Calculated properties

## AlHg2LiSe4 in I-4, tetragonal
r²SCAN results
remark: without LO-TO splitting
top zone-centre optical mode: 364 cm^-1

## W2NbS4 in C2/m, monoclinic
PET-OMat-S (machine-learned potential) results
remark: without LO-TO splitting
top zone-centre optical mode: 394 cm^-1